Computed values

compound  space group  system  method  result  measured
chalcopyrite zinc tin phosphide  I-42d, tetragonal  pressure: 2 GPa  r2SCAN  lattice parameter a 5.599 angstrom; c-axis length 11.23 angstrom; density 4.643 g/cc; mean nearest-neighbour (NN) spacing 2.393 angstrom; shortest P–X distance (X in the first shell) 2.356 angstrom; maximum distance from P to its first-shell neighbors 2.502 angstrom  ZnSnP2 (chalcopyrite, I-42d) at ambient pressure: a = 5.651, c = 11.302 Å (ordered, X-ray diffraction), density 4.527 g/cm³ (X-ray)
CaIrRuGe₂  I-4m2, tetragonal  -  HSE06  electronic DOS in a window of about ±0.2 eV centered on the Fermi energy 0.353 states/eV per atom; Voigt–Reuss–Hill shear modulus 70.78 GPa; Young's modulus (Voigt–Reuss–Hill average) 178.6 GPa; single-crystal elastic constant C11 251.5 GPa; single-crystal elastic constant C12 72.90 GPa; single-crystal elastic constant C13 74.51 GPa  -
BeCdHgS3  Cm  -  HISS  computed minimum direct band gap 2.522 eV  -
W2Mo3  I4/mmm  -  LDA  electronic DOS in a window of about ±0.2 eV centered on the Fermi energy 0.565 states/eV per atom  -
Cs₆OTe₂  P-3m1, trigonal  -  PBEsol  ε(0) 11.7  -
Pb₆CdTe₇  I4/mmm, tetragonal  -  PBEsol  electron effective mass 0.14 m_0  -
CdSc3C  Pm-3m  -  HSE06  lowest ω_opt(Γ) (< 0 if imaginary) 127.7 cm⁻¹  -
CaRhSn  P4/nmm  -  PBEsol+DMFT  computed energy band gap 0.00 eV  -
Pt9Al2Ga  P-3m1  -  HSE06  volume 14.7 A^3/atom  -
CsRbH₂S₂  Pm, monoclinic  -0.75% equibiaxial strain in (100)  PET-OMat-S (machine-learned potential)  volume 30.0 A^3/atom  -
PtPd₃  Cmmm, orthorhombic  -  r2SCAN  electron-phonon coupling constant λ 0.424; electronic mean free path at T = 300 K 6.408 nm  -
Au₂ZnSnSe₃S  Cm, monoclinic  -  r2SCAN  average distance from the Au site to its 4 nearest neighbors 2.645 angstrom  -